First-principles data

[PBE0-D3(BJ)/SMD//B3LYP-D4] the aqueous cleavage of the Si-Ge bond of Si(GeH3)(OH)2-GeH3 (a cluster model of SiGe) by F⁻, 6 further explicit waters, etchant at 1 mol/L, associative path (remark: this method missed its lab check): Gibbs free energy change from the separated reactants to the product complex at 25 °C = -59.2 kJ mol⁻¹
[r²SCAN-D4/SMD//B3LYP-D4] P–O bond cleavage by H2O in the PSG cluster model PO(OH)₂-OSi(OH)₃ in aqueous solution, model with 3 extra explicit waters, reacting associatively in pure water (remark: this method missed its lab check): Gibbs free energy change from the separated reactants to the product complex at 25 °C = -23.9 kJ mol⁻¹
[ωB97M-V/SMD//B3LYP-D4] the aqueous cleavage of the Ge-O bond of Ge(OH)3-OGe(OH)3 (a cluster model of GeO2) by H3PO4, 3 further explicit waters, etchant at 1 mol/L, associative path (remark: this method missed its lab check): Gibbs free energy change from the separated reactants to the product complex at 25 °C = 10.2 kJ mol⁻¹
[ωB97M-V/SMD//B3LYP-D4] NH₄⁺-assisted cleavage by F⁻ of the Si–Ge bond in a SiH(OH)₂-GeH₃ cluster representing SiGe in water, associative reaction path, 1 M etchant as a preformed complex, 3 added explicit waters (remark: this method missed its lab check): Gibbs free energy change from the separated reactants to the product complex at 25 °C = -79.5 kJ mol⁻¹
[PBE0-D3(BJ)/SMD//B3LYP-D4] the aqueous cleavage of the Ta-O bond of TaO(OH)2-OTaO(OH)2 (a cluster model of Ta2O5) by NH2OH (by its O), 3 further explicit waters, etchant at 1 mol/L, a path on which the metal first binds the new group (remark: this method missed its lab check; includes the metal's uptake of water; the metal may hold too few waters; forms with a further bridge, which can be much lower, were left out): Gibbs free energy change from the separated reactants to the product complex at 25 °C = -39.0 kJ mol⁻¹
[PBE0-D3(BJ)/SMD//B3LYP-D4] the aqueous cleavage of the Si-Ge bond of Si(OH)3-GeH3 (a cluster model of SiGe) by OH⁻ with N(CH3)4⁺, 3 further explicit waters, etchant at 1 mol/L, its parts already together, associative path (remark: this method missed its lab check): Gibbs free energy change from the separated reactants to the product complex at 25 °C = -100.4 kJ mol⁻¹
[ωB97M-V/C-PCM//B3LYP-D4] breaking of the germanium–germanium bond in GeH(OH)₂-GeH₃ (a molecular model of germanium) by the HF₂⁻ anion with the NH₄⁺ cation in water, associative reaction path, 1 M etchant as a preformed complex, 3 added explicit waters (remark: this method missed its lab check): Gibbs free energy change from the separated reactants to the product complex at 25 °C = -15.9 kJ mol⁻¹
[PBE0-D3(BJ)/SMD//B3LYP-D4] the aqueous oxidation of the In-N bond of InCl2(H2O)-NH2 (a cluster model of InN) by Br2, 3 further explicit waters, etchant at 1 mol/L, multistep oxidation (remark: this method missed its lab check; includes the metal's uptake of water; the metal may hold too few waters): Gibbs free energy change from the separated reactants to the product complex at 25 °C = -32.8 kJ mol⁻¹
[ωB97M-V/C-PCM//B3LYP-D4] the aqueous cleavage of the Si-O bond of Si(CH=CH2)(OH)2-OSiH3 (a cluster model of a low-k film or a silane's monolayer) by water (helped by H3PO4), 3 further explicit waters, etchant at 1 mol/L, associative path (remark: this method missed its lab check): Gibbs free energy change from the separated reactants to the product complex at 25 °C = 30.8 kJ mol⁻¹
[ωB97M-V/SMD//B3LYP-D4] H₂PO₄⁻-induced rupture of the Si–O linkage of Si(OH)F₂-OH in aqueous medium, 1 M etchant, 3 more waters treated explicitly, associative channel (remark: this method missed its lab check): Gibbs free energy change from the separated reactants to the product complex at 25 °C = 7.7 kJ mol⁻¹
[PBE0-D3(BJ)/SMD//B3LYP-D4] aqueous cleavage of the Si-O bond of Si(OH)3-OSO2OH (a cluster model of SiO2 in sulfuric acid) by HO2⁻ (keeping its O-O bond), 1 M etchant, 3 more waters treated explicitly, associative channel (remark: this method missed its lab check): Gibbs free energy change from the separated reactants to the product complex at 25 °C = -125.6 kJ mol⁻¹
[DLPNO-CCSD(T)/CBS//B3LYP-D4 plus ωB97M-V/SMD solvation] the aqueous cleavage of the Si-Si bond of SiF3-SiH3 (a cluster model of silicon) by water (helped by NH3), 3 further explicit waters, etchant at 1 mol/L, associative path (remark: this method missed its lab check): Gibbs free energy change from the separated reactants to the product complex at 25 °C = -139.1 kJ mol⁻¹
[ωB97M-V/C-PCM//B3LYP-D4] Ge-Ge bond cleavage in Ge(GeH₃)(OH)₂-GeH₃ (a cluster model of germanium) by OH⁻ in aqueous solution, 1 M etchant, 6 more waters treated explicitly, associative channel (remark: this method missed its lab check): Gibbs free energy change from the separated reactants to the product complex at 25 °C = -16.4 kJ mol⁻¹
[LC-ωPBE-D3(BJ)/SMD//B3LYP-D4] reaction of the OH⁻ anion with Y(OH)₂(H₂O)–OY(OH)₂(H₂O) (model compound for Y₂O₃) that cleaves the Y–O linkage in water, 3 additional explicit water molecules, 1 M etchant, hydrolysis (remark: this method missed its lab check; includes the metal's uptake of water; the metal may hold too few waters; forms with a further bridge, which can be much lower, were left out): Gibbs free energy change from the separated reactants to the product complex at 25 °C = -39.8 kJ mol⁻¹
[LC-ωPBE-D3(BJ)/SMD//B3LYP-D4] aqueous Ge–Se oxidation reaction between H₂O₂ and the GeH₂(OH)–SeGeH₃ molecular cluster model of GeSe, stepwise oxidation mechanism, 3 additional explicit waters, etchant concentration 1 mol/L (remark: this method missed its lab check): Gibbs free energy change from the separated reactants to the product complex at 25 °C = -171.7 kJ mol⁻¹